amorphous HfO2 with 6.7 OH per 100 Å² of surface, reaction O-H* + Hf(MeCp)2Me(OMe) → O-Hf(MeCp)2Me* + MeOH (Hf(MeCp)2Me(OMe) = methoxo(methyl)bis(methylcyclopentadienyl)hafnium) at a full inhibitor layer of (dimethylamino)trimethylsilane (bound by SiMe3(NMe2) + H* → SiC3H9* + C2H7N; 2.5 per nm²), 1.19 nm² periodic slab model by optB88-vdW//r²SCAN+rVV10 (remark: not checked against measurements; a surface atom is drawn up, over an unknown barrier; an unconfirmed saddle; one patch of a glass that a learned potential made) → E_TS relative to the separated reactants 1.13 eV, activation energy from the adsorbed state 2.22 eV, ΔE_TS = E_TS(with inhibitor) − E_TS(without inhibitor), best site on each surface 1.90 eV
amorphous SiO2 with 4.1 OH per 100 Å² of surface, reaction [C2H3O2]* + CoCp2 → C5H5* + [C2H3O2]Co(C5H5) (CoCp2 = bis(cyclopentadienyl)cobalt) at a full inhibitor layer of acetic acid (bound by AcOH + OH* → C2H3O2* + H2O; 3.4 per nm²), 1.45 nm² periodic slab model by HSE06-D3(BJ)//r²SCAN+rVV10 (remark: not checked against measurements; a higher saddle may lie on the way; from a constrained structure, not a true saddle; one patch of a glass that a learned potential made; the slab has a lower form) → E_TS relative to the separated reactants 1.13 eV, activation energy from the adsorbed state 1.77 eV
Cu2O(100) with 5.6 bridging OH per nm² (a model of copper's native oxide), reaction Hf(NMe2)4 → Hf(NMe2)3* + NMe2* (Hf(NMe2)4 = tetrakis(dimethylamido)hafnium) at a full inhibitor layer of bis(dimethylamino)dimethylsilane (bound by SiMe2(NMe2)2 + H* → SiC4H12N* + C2H7N; 1.4 per nm²), less one molecule per cell,, 1.43 nm² cell by rev-vdW-DF2//r²SCAN+rVV10 (remark: not checked against measurements; from a constrained structure, not a true saddle) → E_TS relative to the separated reactants -0.58 eV, activation energy from the adsorbed state 0.63 eV
clean Ru(0001) surface, reaction [C4H7O]* + Ru(dmbd)(CO)3 → [C4H7O]Ru(dmbd)(CO)2* + CO (Ru(dmbd)(CO)3 = tricarbonyl(2,3-dimethylbutadiene)ruthenium) at a full inhibitor layer of butanal (bound by butanal → C4H7O* + ½ H2; 3.8 per nm²), 1.57 nm² periodic slab model by optB88-vdW//r²SCAN+rVV10 (remark: not checked against measurements; from a constrained structure, not a true saddle; the constraint may raise the top; the products lie above the transition state) → E_TS relative to the separated reactants 1.57 eV
bare Mo(110), reaction SiH2(NEt2)2 → SiH(NEt2)2* + H* (SiH2(NEt2)2 = bis(diethylamino)silane) at a full inhibitor layer of butanethiol (bound by BuSH → C4H9S* + ½ H2; 5.9 per nm²), less one molecule per cell,, 1.54 nm² cell by r²SCAN+rVV10 (remark: not checked against measurements; from a constrained structure, not a true saddle) → E_TS relative to the separated reactants 4.62 eV, activation energy from the adsorbed state 5.09 eV
clean TiN(100) surface, reaction [C4H9O3P]H* + MoF6 → [C4H9O3P]MoF5* + HF at a full inhibitor layer of butylphosphonic acid (bound by BuPO3H2 → PC4H10O3* + ½ H2; 5.6 per nm²), less one molecule per cell,, 1.78 nm² periodic slab model by optB88-vdW//r²SCAN+rVV10 (remark: not checked against measurements; from a constrained structure, not a true saddle; the top may be a constrained point on the way into the layer) → E_TS relative to the separated reactants -1.36 eV
amorphous Al2O3 with 7.2 OH per 100 Å² of surface, reaction [C6H5S]* + MoCl5 → Cl* + [C6H5S]MoCl4 at a full inhibitor layer of benzenethiol (bound by PhSH + OH* → C6H5S* + H2O; 2.7 per nm²), 1.11 nm² periodic slab model by optB88-vdW//r²SCAN+rVV10 (remark: not checked against measurements; a higher saddle may lie on the way; a lower path may exist; one patch of a glass that a learned potential made; the slab has a lower form; the top may be a constrained point on the way into the layer) → E_TS relative to the separated reactants -0.70 eV
clean W(110) surface, reaction [C5H14NSi]* + Hf(OiPr)4 → OiPr* + [C5H14NSi]Hf(OiPr)3* (Hf(OiPr)4 = tetraisopropoxohafnium) at a full inhibitor layer of (dimethylamino)trimethylsilane (bound by SiMe3(NMe2) → SiC5H14N* + ½ H2; 2.0 per nm²), 1.48 nm² periodic slab model by r²SCAN+rVV10 (remark: not checked against measurements) → E_TS relative to the separated reactants 1.58 eV, activation energy from the adsorbed state 2.42 eV, reaction energy from the separated reactants to the adsorbed products 0.23 eV
Si3N4 glass, reaction Si-N + HF → Si-F + H-N of one molecule with one Si-N bond, search over bonds of this kind, lowest result by r²SCAN+rVV10 (remark: barely checked against measurements; a learned potential made the glass; probably about 0.2 eV too low, to judge by coupled cluster on molecules; the molecule may have easier ways to react; the attacked bond doesn't fully break) → transition-state energy relative to the gas-phase molecule and pristine glass -0.34 eV
(0001) surface of wurtzite CoO bearing 5.7 bridging OH groups per square nanometre, representing cobalt native oxide, reaction [C6H5N]H* + HfCl4 → [C6H5N]HfCl3* + HCl at a full inhibitor layer of aniline (bound by aniline + OH* → C6H6N* + H2O; 3.6 per nm²), 1.40 nm² periodic slab model by optB88-vdW//r²SCAN+rVV10 (remark: not checked against measurements; from a constrained structure, not a true saddle; the products lie above the transition state; this method nearly closes the oxide's gap) → E_TS relative to the separated reactants 1.06 eV
bare Cu(111), reaction [C2H5O]* + Hf(NMe2)4 → NMe2* + [C2H5O]Hf(NMe2)3 (Hf(NMe2)4 = tetrakis(dimethylamido)hafnium) at a full inhibitor layer of ethanol (bound by EtOH → C2H5O* + ½ H2; 4.7 per nm²), less one molecule per cell,, 1.48 nm² cell by optB88-vdW//r²SCAN+rVV10 (remark: not checked against measurements; from a constrained structure, not a true saddle; the top may be a constrained point on the way into the layer) → E_TS relative to the separated reactants -0.47 eV, activation energy from the adsorbed state 0.53 eV
BPSG with an atomic ratio B:P:Si = 3:2:14 (modeled as Si28B6P4O75), reaction B-O + HF → B-F + H-O of one molecule with one B-O bond, single site chosen for a low-energy product: bond length 1.35 Å, B under attack bound to 3 O, departing O bound to 1 B and 1 Si with a bond angle of 134° by rev-vdW-DF2 on r²SCAN+rVV10 geometries (remark: barely checked against measurements; the glass is a bond-switching model; probably about 0.2 eV too low, to judge by coupled cluster on molecules; the attacked bond doesn't fully break) → transition-state energy relative to the gas-phase molecule and pristine glass 0.71 eV, energy barrier relative to the most stable pre-reaction complex at the bond 1.08 eV
methyl-terminated OSG (SiCOH) with Me/Si = 1.0 (Si22C22O33H66 cell), reaction Si-CH3 + HF → Si-F + CH4 of one molecule with one Si-CH3 bond, a single 1.85 Å bond, picked for its low product energy, between the attacked Si (bound to 3 O, 1 C) and the leaving C (bound to 3 H, 1 Si, angles to the bond 110°, 110°, 113°) by rev-vdW-DF2 on r²SCAN+rVV10 geometries (remark: barely checked against measurements; the glass is a bond-switching model; probably about 0.2 eV too low, to judge by coupled cluster on molecules) → transition-state energy relative to the gas-phase molecule and pristine glass 1.58 eV, energy barrier relative to the most stable pre-reaction complex at the bond 1.77 eV
organosilicate glass (SiCOH) with CH2 as a quarter of its bridges (modelled as Si32C16O48H32), reaction Si-C + NH3 → Si-NH2 + H-C of one molecule with one Si-C bond, mean over 3 typical bonds by PBE0-D3(BJ) on r²SCAN+rVV10 geometries (remark: barely checked against measurements; the glass is a bond-switching model; probably about 0.2 eV too low, to judge by coupled cluster on molecules) → transition-state energy relative to the gas-phase molecule and pristine glass 2.31 eV, energy barrier relative to the most stable pre-reaction complex at the bond 2.70 eV
amorphous TiO2 with 4.1 OH per nm², reaction O-H* + Ru(EtCp)2 → O-Ru(EtCp)* + EtCpH (Ru(EtCp)2 = bis(ethylcyclopentadienyl)ruthenium) at a full inhibitor layer of ethanol (bound by EtOH + OH* → C2H5O* + H2O; 4.1 per nm²), less one molecule per cell,, 1.46 nm² cell by HSE06-D3(BJ)//r²SCAN+rVV10 (remark: not checked against measurements; an unconfirmed saddle; one patch of a glass that a learned potential made) → E_TS relative to the separated reactants 1.65 eV, activation energy from the adsorbed state 2.59 eV, ΔE_TS = E_TS(with inhibitor) − E_TS(without inhibitor), best site on each surface 1.32 eV
native oxide of tungsten, modeled as amorphous WO3 with 4.1 OH per nm², reaction O-[C5H13O2Si]* + Hf(NMe2)4 → O-Hf(NMe2)3* + [C5H13O2Si]NMe2 (Hf(NMe2)4 = tetrakis(dimethylamido)hafnium) at a full inhibitor layer of trimethoxy(propyl)silane (bound by Si(nPr)(OMe)3 + H* → SiC5H13O2* + CH4O; 2.0 per nm²), 1.46 nm² periodic slab model by r²SCAN+rVV10 (remark: not checked against measurements; from a constrained structure, not a true saddle; one patch of a glass that a learned potential made) → E_TS relative to the separated reactants 1.51 eV
GeO2 glass, reaction Ge-O + H2 → Ge-H + H-O of one molecule with one Ge-O bond, search over bonds of this kind, lowest result by PBE0-D3(BJ) on r²SCAN+rVV10 geometries (remark: barely checked against measurements; a learned potential made the glass; probably about 0.2 eV too low, to judge by coupled cluster on molecules; reducing the cations instead may be far more favourable) → transition-state energy relative to the gas-phase molecule and pristine glass 1.36 eV
clean Co(0001) surface, reaction Hf(NMe2)4 → C8H23HfN4* + H* (by C-H scission; Hf(NMe2)4 = tetrakis(dimethylamido)hafnium) at a full inhibitor layer of aniline (bound by aniline → C6H6N* + ½ H2; 2.0 per nm²), 1.47 nm² periodic slab model by r²SCAN+rVV10 (remark: not checked against measurements; an unconfirmed saddle; the inhibitors move aside, over an unknown barrier) → E_TS relative to the separated reactants -0.31 eV, activation energy from the adsorbed state 0.56 eV
organosilicate glass (SiCOH) with one methyl group to three Si (modelled as Si30C10O55H30), reaction Si-CH3 + HCl → Si-Cl + CH4 of one molecule with one Si-CH3 bond, at one 1.84 Å bond picked for a low transition state, with the attacked Si bonded to 3 O and 1 C, and the leaving C to 3 H and 1 Si at angles of 111°, 111° and 111° to the bond by r²SCAN+rVV10 (remark: barely checked against measurements; the glass is a bond-switching model; probably about 0.2 eV too low, to judge by coupled cluster on molecules) → transition-state energy relative to the gas-phase molecule and pristine glass 1.49 eV, energy barrier relative to the most stable pre-reaction complex at the bond 1.95 eV
amorphous SiBCN containing 8 atomic percent hydrogen (modeled as Si28B24N54C8H10), reaction Si-C + HF → Si-F + H-C of one molecule with one Si-C bond, cleavage of one 1.82 Å bond selected for a low-lying TS, attacked Si coordinated to 3 N and 1 C, departing C to 1 B and 2 Si at 106° and 133° relative to the cleaved bond by rev-vdW-DF2 on r²SCAN+rVV10 geometries (remark: barely checked against measurements; the glass is a bond-switching model; other bonds change too; this glass's gap and easiest reactions may be those of defects; probably about 0.2 eV too low, to judge by coupled cluster on molecules; the attacked bond doesn't fully break; counted from a lower form of the glass) → transition-state energy relative to the gas-phase molecule and pristine glass -0.57 eV
a-SiC:H with 42 at.% H (modeled as Si40C44H60), reaction Si-C + NH3 → Si-NH2 + H-C of one molecule with one Si-C bond, at a representative 1.9 Å Si–C bond, with the attacked Si coordinated by 4 C, and the leaving C by 2 H and 2 Si at 106°, 108° and 109° to that bond by r²SCAN on r²SCAN+rVV10 geometries (remark: barely checked against measurements; the glass is a bond-switching model; probably about 0.2 eV too low, to judge by coupled cluster on molecules) → transition-state energy relative to the gas-phase molecule and pristine glass 3.91 eV, energy barrier relative to the most stable pre-reaction complex at the bond 3.67 eV
Si27C18O45H54 model of organosilicate glass (SiCOH) with a methyl-to-silicon ratio of 2:3, reaction Si-CH3 + CH3OH → Si-OCH3 + CH4 of one molecule with one Si-CH3 bond, search over bonds of this kind, lowest result by rev-vdW-DF2 on r²SCAN+rVV10 geometries (remark: barely checked against measurements; the glass is a bond-switching model; probably about 0.2 eV too low, to judge by coupled cluster on molecules) → transition-state energy relative to the gas-phase molecule and pristine glass 1.41 eV
hydroxylated m-ZrO2(-111) surface (4.5 bridging OH/nm²), reaction O-H* + MoO2Cl2 → O-MoO2Cl* + HCl at a full inhibitor layer of acetylacetone (enol) (bound by Hacac + OH* → C5H7O2* + H2O; 3.0 per nm²), less one molecule per cell,, 1.33 nm² periodic slab model by ωB97M-V//r²SCAN+rVV10 (remark: not checked against measurements; from a constrained structure, not a true saddle; the reference layer relaxed to a lower form) → E_TS relative to the separated reactants -1.79 eV, ΔE_TS = E_TS(with inhibitor) − E_TS(without inhibitor), best site on each surface 0.36 eV